First-principles data

Task: estimate the r2SCAN meta-GGA result for cubic Hf2RuPd (#225).
Answer: calculated E_gap with SO coupling 0.00 eV

Task: estimate the r2SCAN meta-GGA result for orthorhombic ordered Mg0.5Zn2.5Au (#71).
Answer: calculated E_gap with SO coupling 0.00 eV